RPA@r2SCAN gives SnCSi₆ (space group Pmm2, no. 25) a formation energy per atom of 0.25 eV per atom.
DFT-HSE06 predicts that CsPdO₆I (space group P312, no. 149) has a formation energy per atom of -0.59 eV per atom.
optB86b-vdW gives CaAuSb (space group P63mc) (remark: doubtful: it includes the strain energy of another functional's geometry) a formation energy per atom of -0.83 eV per atom.
DFT-r2SCAN gives AgAlSiS₄ (space group I4̄, no. 82) a formation energy per atom of -0.85 eV per atom.
MS-PBEl gives Cr2Ta2C3 (space group C2/m) (remark: doubtful: it includes the strain energy of another functional's geometry) a formation energy per atom of -0.29 eV per atom.
PET-OMAD-S (machine-learned potential) predicts that Zn₂Hg₂SSeTe₂ (space group Fmm2, no. 42) has a formation energy per atom of -0.33 eV per atom.
DFT (LDA) gives YIrH6 (space group R-3m) a formation energy per atom of -0.70 eV per atom.
rVV10 predicts that Sc3InO4Cl2Br2 (space group Fmm2) has a formation energy per atom of -2.67 eV per atom.
SevenNet-0 (machine-learned potential) gives InGaAlN₃ (space group Cm, no. 8) a formation energy per atom of -0.60 eV per atom.
DFT-HSE06 gives Ti₆CuTe₂ (space group P6̄2m, no. 189) a formation energy per atom of -0.40 eV per atom.
MACE-MPA-0 (machine-learned potential) gives Zn₄AsPN₆ (space group Cm, no. 8) a formation energy per atom of -0.19 eV per atom.
DFT-r2SCAN gives SrPdH₆ (space group R3̄m, no. 166) a formation energy per atom of -0.31 eV per atom.
PET-OMat-S (machine-learned potential) predicts that Y₂Ir₂In (space group Immm, no. 71) has a formation energy per atom of -0.78 eV per atom.
MACE-MPA-0 (machine-learned potential) gives SnPbGe3Si3 (space group Pm) a formation energy per atom of 0.16 eV per atom.
r2SCAN+SOC gives Ca₃Mg (space group Pm3̄m, no. 221) a formation energy per atom of -0.01 eV per atom.
DFT-r2SCAN gives Ca₂NCl (space group R3̄m, no. 166) a formation energy per atom of -1.83 eV per atom.
PET-OMat-S (machine-learned potential) predicts that CdZn2Te3 (space group C2221) has a formation energy per atom of -0.47 eV per atom.
PET-OMAD-S (machine-learned potential) predicts that InGaBAlSb₄ (space group Pm, no. 6) has a formation energy per atom of 0.14 eV per atom.
vdW-DF-cx gives Ni₄Cu₃ (space group R3, no. 146) (remark: doubtful: it includes the strain energy of another functional's geometry) a formation energy per atom of 0.02 eV per atom.
r2SCAN+rVV10 gives Cu₂AgZn (space group P4/mmm, no. 123) a formation energy per atom of 0.01 eV per atom.
PBEsol+D3(BJ) gives La₃Au₃SbP₂H₃ (space group R3, no. 146) (remark: doubtful: it includes the strain energy of another functional's geometry) a formation energy per atom of -0.84 eV per atom.
PET-OMAD-S (machine-learned potential) gives Nb₃MoSi₂Ge₂ (space group Pmm2, no. 25) (remark: doubtful: it relaxed to a cell whose proportions differ from the given one's by over 8%) a formation energy per atom of -0.34 eV per atom.
DFT-HSE06 predicts that Ti₃Mo (space group Cmmm, no. 65) (remark: doubtful: it includes the strain energy of another functional's geometry) has a formation energy per atom of 0.03 eV per atom.
RPA@r2SCAN predicts that CaAl₂S₄ (space group R3̄m, no. 166) has a formation energy per atom of -1.67 eV per atom.